DFT results

| compound | space group | case | functional | result |
|---|---|---|---|---|
| α-Al2O3 | R-3c | interstitial O next to interstitial O, charge +2, C1 symmetry | DFT (r2SCAN) | minimum O-O bond distance at the defect site 1.341 Å; 2nd-shortest O-O bond length at the defect 1.378 Å; net spin magnetic moment 2 μB |
| bixbyite In2O3 | Ia-3 | Sn on In's site next to interstitial O, charge +1, C1 symmetry | DFT (r2SCAN) | O-O bond distance at the defect site 1.482 Å; net spin magnetic moment 0 μB |